crystal, space group, system, functional, remark, formation enthalpy [eV]
alpha-NaAlO₂, -, "neutral Al vacancy defect (VAl), under +1.2% of biaxial strain in the (0001) plane (on the ordered crystal's own axes), 28-atom cell, from the pure elements", PBE+rVV10L, doubtful: it includes the strain energy of another functional's geometry, 11.33
Cu₂GaAlO₄, P3̄m1, "neutral Ga vacancy defect (VGa), 32-atom cell, from the pure elements", GGA-PBEsol, doubtful: it includes the strain energy of another functional's geometry, 6.88
Ga2Al2P3As, Amm2, "neutral P-on-As antisite, 32-atom cell, from the pure elements", PET-OMat-S (machine-learned potential), -, -0.29
InGaS₂, P6̄m2, "neutral Ga vacancy defect (VGa), 32-atom cell, from the pure elements", PBE+D3(BJ), -, 3.13
HfTa₂NbC₃, R3m, "neutral Hf vacancy defect (VHf), 28-atom cell, from the pure elements", GGA-PBE, -, 5.29
Co₄GeSi₃, R3, "neutral Co antisite on the Ge site (CoGe), 32-atom cell, from the pure elements", TPSS, doubtful: it includes the strain energy of another functional's geometry, 1.24
Si₃Ge₂Sn, P3m1, "neutral Si antisite on the Sn site (SiSn), 24-atom cell, from the pure elements", GGA-PBEsol, -, -0.35
Ti₆GaAl₅, C2/m, "neutral Ga antisite on the Al site (GaAl) (site 1 of 3), 36-atom cell, from the pure elements", r²SCAN, doubtful: it includes the strain energy of another functional's geometry, -0.18
Al₄P₃As, P4̄m2, "neutral P vacancy defect (VP) (site 2 of 2), under +1.5% of biaxial strain in the (001) plane, 32-atom cell, from the pure elements", r²SCAN, doubtful: it includes the strain energy of another functional's geometry, 4.81
TaNbC, P3m1, "neutral Nb antisite on the Ta site (NbTa), 27-atom cell, from the pure elements", GGA-PBEsol, doubtful: it includes the strain energy of another functional's geometry, 0.13
HfSiC₂, R3m, "neutral Si vacancy defect (VSi), 28-atom cell, from the pure elements", r²SCAN, doubtful, 6.76
NbSe₂, -, "neutral Nb vacancy defect (VNb) in a sheet, 36-atom cell, Se-rich", PET-OMat-S (machine-learned potential), -, 1.08
LiLaSnP2, Pmmm, "neutral P vacancy, 30-atom cell, from the pure elements", AM05, doubtful: it includes the strain energy of another functional's geometry, 1.08
In₂AlAs₃, I4̄m2, "neutral As antisite on the In site (AsIn), 30-atom cell, from the pure elements", GGA-PBE, -, 1.54
graphite (C), P6₃/mmc, "neutral single vacancy (VC) (site 1 of 2), 36-atom cell, from the pure elements", optB88-vdW, doubtful: it includes the strain energy of another functional's geometry, 7.77
IrSb₃, Im3̄, "neutral Ir vacancy defect (VIr), 32-atom cell, Sb-rich", GGA-PBEsol, doubtful, 1.50
HfZrTi2Se8, Pm, "neutral Hf-on-Ti antisite (site 2 of 2), 24-atom cell, from the pure elements", MACE-MPA-0+D3(BJ) (machine-learned potential), -, -0.81
Ge₂Sn₃, C2/m, "neutral Ge antisite on the Sn site (GeSn) (next to 3 Ge and 1 Sn), 30-atom cell, Sn-rich", r²SCAN, -, 0.15
Co₂Sb, P4/nmm, "neutral Sb vacancy defect (VSb), 24-atom cell, Co-rich", MACE-MPA-0 (machine-learned potential), -, 2.36
hexagonal LaCl₃, P6₃/m, "neutral Cl vacancy defect (VCl), 24-atom cell, La-rich", MACE-MPA-0 (machine-learned potential), -, -0.30
C15 ZrZn2, Fd-3m, "neutral H interstitial, 24-atom cell, Zn-rich", GGA-PBE, -, -0.13
KInTe₂, I4/mcm, "neutral K antisite on the In site (KIn), 32-atom cell, from the pure elements", PBE+D4, doubtful: it includes the strain energy of another functional's geometry, 1.21
ScAlN₂, P3m1, "neutral Sc vacancy defect (VSc), 36-atom cell, from the pure elements", GGA-PBE, -, 9.62
δ′-Ti₂N, -, "neutral interstitial O atom (Oᵢ), 30-atom cell, Ti-rich", rSCAN, doubtful: it includes the strain energy of another functional's geometry, -5.09
BaTa₃O₆, Cm, "neutral Ta interstitial (Taᵢ), 30-atom cell, from the pure elements", GGA-PBE, doubtful: it includes the strain energy of another functional's geometry, 4.54
Al₄As₃P, P4̄3m, "neutral As interstitial (Asᵢ), 64-atom cell, from the pure elements", WC, doubtful: it includes the strain energy of another functional's geometry, 3.48
alpha-Na₂IrO₃, -, "neutral O vacancy defect (VO) (site 2 of 2), 36-atom cell, from the pure elements", GGA-PBEsol, -, 3.42
Cu2Ga2SSe3, C2, "neutral Ga vacancy, 32-atom cell, from the pure elements", PET-OMAD-S (machine-learned potential), -, 2.45
Al₄TaNb₃O₁₆, Immm, "neutral Al vacancy defect (VAl) (site 1 of 2), 24-atom cell, from the pure elements", PET-OMat-S (machine-learned potential), -, 11.55
NbWAl₆, P4/mmm, "neutral Nb vacancy defect (VNb), 32-atom cell, from the pure elements", DFT-LDA, doubtful: it includes the strain energy of another functional's geometry, 2.41
CaV2O6, C2/m, "neutral O vacancy (site 1 of 3), 27-atom cell, from the pure elements", GGA-PBE, -, 4.15
GeSi₂O₆, C2, "neutral interstitial Li atom (Liᵢ), 36-atom cell, from the pure elements", MACE-MPA-0 (machine-learned potential), -, -1.76